DFT results

Formula, Symmetry, System, Functional, Result
HfSSe, "P63mc, no. 186", under uniaxial strain of -0.75% in the [1-100] direction, rev-vdW-DF2, E(ε) − E(0) 0.551 meV per atom; uniaxial normal stress (compression negative) -0.926 GPa
LuOH, R-3m, -, DFT (PBEsol), calculated band-gap energy 2.54 eV
CrRuPd6, P4/mmm, -, PET-OMat-S (machine-learned potential), wavenumber of the lowest-lying optical phonon at the Brillouin zone centre (negative if imaginary) 76.29 cm^-1
Mg2SnHg2Se5, "R3m, no. 160", -, r2SCAN meta-GGA, "near-Fermi-level density of states (DOS, window half-width ≈ 0.2 eV) 0.152 states/eV per atom"
SmS2 (samarium disulfide), "Pbcm, no. 57", -, HSE06+D3(BJ), calculated band-gap energy 0.00 eV
HgSnSeTe, P63mc, -, r²SCAN+rVV10, median of the optical transition energies 3.138 eV
CsRbAgBi, "Ama2, no. 40", -, optB88-vdW, energy per atom referenced to the P21/m structure 7.06 meV per atom
Ti3TaC3, Cmcm, -1.6% biaxial strain in the (010) plane, r2SCAN meta-GGA, longest Ta bond length in the first coordination shell 2.164 Å; out-of-plane strain normal to (010) 1.032 %
Hg3SSe2, "P3m1, no. 156", constrained to the Cd3SSe2 lattice, r2SCAN meta-GGA, mean distance to the closest neighbouring atom 2.609 Å; average Hg-site bond length (4 nearest neighbors) 2.622 Å
CrS2 (chromium disulfide), "Fd-3m, no. 227", -, HSE06 hybrid DFT, net spin moment 0.78 Bohr magnetons per atom
SnTe2, Pa-3, -3% biaxial strain in the (111) plane, r2SCAN meta-GGA, E(ε) − E(0) 3.892 meV per atom; average of the two in-plane principal stresses (tension taken as positive) -0.577 GPa
BaV3O8, C2/m, +1% biaxial strain in the (001) plane, DFT (PBEsol), volume 15.1 A^3/atom